Simulation summary

2H-PbI<sub>2</sub>, hole carriers
functional: HSE06 + spin-orbit coupling
highest power factor over relaxation time (with a coefficient of at least 100 microvolt per K, 300 K): 16 ×10¹⁰ W/(m K² s)

SrGe<sub>6</sub>N<sub>8</sub> [Imm2, no. 44], hole carriers
functional: r2SCAN + spin-orbit coupling
highest power factor over relaxation time (300 K): 18 ×10¹⁰ W/(m K² s)
highest power factor over relaxation time (600 K): 25 ×10¹⁰ W/(m K² s)
highest power factor over relaxation time (900 K): 25 ×10¹⁰ W/(m K² s)

ordered Hg<sub>0.5</sub>Cd<sub>0.5</sub>Te<sub>0.5</sub>Se<sub>0.5</sub> [R3m, no. 160], hole carriers
functional: HSE06 + spin-orbit coupling
highest power factor over relaxation time (300 K): 3.2 ×10¹⁰ W/(m K² s)
highest power factor over relaxation time (600 K): 9.5 ×10¹⁰ W/(m K² s)
highest power factor over relaxation time (900 K): 16 ×10¹⁰ W/(m K² s)

tetragonal Ag2CuTaTe4 [P-42m, No. 111], holes in the valence band
functional: r2SCAN + spin-orbit coupling
highest power factor over relaxation time (300 K): 5.7 ×10¹⁰ W/(m K² s)
highest power factor over relaxation time (600 K): 18 ×10¹⁰ W/(m K² s)
highest power factor over relaxation time (900 K): 31 ×10¹⁰ W/(m K² s)

ZnGa<sub>2</sub>Te<sub>3</sub>S [P1, no. 1], hole carriers
functional: HSE06 + spin-orbit coupling
highest power factor over relaxation time (300 K): 9.7 ×10¹⁰ W/(m K² s)
highest power factor over relaxation time (600 K): 30 ×10¹⁰ W/(m K² s)
highest power factor over relaxation time (900 K): 48 ×10¹⁰ W/(m K² s)

TiTeSe<sub>4</sub> [Imma, no. 74], hole carriers
functional: r2SCAN + spin-orbit coupling
remark: The undoped crystal's own electrons and holes change the coefficient by 10 μV/K or more up to 10¹⁸ per cm³ at 300 K, up to 10¹⁹ at 600 K and up to 10²⁰ at 900 K, and the second set's often at heavier doping and lower temperature too. Those values hang on the gap, and on giving electrons and holes the same relaxation time. r2SCAN usually makes a gap too narrow. HSE06 gives these bands a gap of 0.45 eV
highest power factor over relaxation time (300 K): 5.0 ×10¹⁰ W/(m K² s)
highest power factor over relaxation time (600 K): 15 ×10¹⁰ W/(m K² s)
highest power factor over relaxation time (900 K): 26 ×10¹⁰ W/(m K² s)

KPd<sub>2</sub>O<sub>3</sub> [R-3m, no. 166], hole carriers
functional: HSE06 + spin-orbit coupling
highest power factor over relaxation time (300 K): 6.8 ×10¹⁰ W/(m K² s)
highest power factor over relaxation time (600 K): 13 ×10¹⁰ W/(m K² s)
highest power factor over relaxation time (900 K): 23 ×10¹⁰ W/(m K² s)

SrGaNbO<sub>5</sub> [C2/c, no. 15], conduction electrons
functional: HSE06 + spin-orbit coupling
highest power factor over relaxation time (300 K): 12 ×10¹⁰ W/(m K² s)
highest power factor over relaxation time (600 K): 35 ×10¹⁰ W/(m K² s)
highest power factor over relaxation time (900 K): 56 ×10¹⁰ W/(m K² s)